| Formula | Space group | Case | Theory | Remark | Result | expt. |
|---|---|---|---|---|---|---|
| Fe2C | Pbcm | (010) surface plane, 9.7 Å slab | r2SCAN | - | work function 4.75 eV | - |
| CdHg4Se3Te2 | Imm2 | (100) surface plane, 6.7 Å slab | r2SCAN | - | surface energy γ 0.22 J/m^2 | - |
| B1 TiC | - | - | r2SCAN | - | bulk elastic modulus 262 GPa | bulk modulus = 242 GPa (rock-salt) |
| Ga6PAs5 | Cm | (010) surface, 6.0 Å film | HSE06@PBE | - | E_vac − E_VBM 5.47 eV | - |
| SrBi2O6 | P-31m | niobium incorporated on the bismuth sublattice (Nb_Bi), doped with 25% niobium | r2SCANh | - | computed widest gap in the density of states around E_F 2.647 eV; computed electronic gap between occupied and empty levels 2.647 eV | undoped SrBi2O6 (P-31m): optical gap = 1.93 eV (diffuse reflectance) |
| Pb8Se3Te2S3 | P2/m | - | HSE06 | - | computed bandgap energy 0.63 eV | - |
| InGa4Al3P8 | P-42m | germanium incorporated on the phosphorus sublattice (Ge_P) (next to 1 Al, 2 Ga and 1 In), 1 in every 16 substituted | r2SCAN | doubtful | substitutional energy 1.89 eV | - |
| Ta5Nb2C7 | R-3m | chlorine incorporated on the carbon sublattice (Cl_C) (site 3 of 4), doped with 4.76% chlorine | r2SCAN+SOC | - | density of electronic states g(E) within roughly 0.4 eV on either side of the Fermi level 0.313 states/eV per atom | - |
| Mg3ZnO4 | Imm2 | (100) surface plane, 8.7 Å slab | PBEsol | - | surface energy γ 1.21 J/m^2 | - |
| Ti4Rh5Al | P4/mmm | - | PBEsol | - | lowest ω_opt(Γ) (< 0 if imaginary) 51.69 cm⁻¹ | - |
| Rb6In5GeAs6 | P-1 | middle pair | SCAN+rVV10 | - | computed electronic gap between occupied and empty levels 0.000 eV | - |
| Sr2MgIr3Sb4 | P-4m2 | neutral strontium monovacancy (V_Sr), 30-atom supercell, referenced to the pure elements | r2SCAN | - | energy of formation 3.80 eV | - |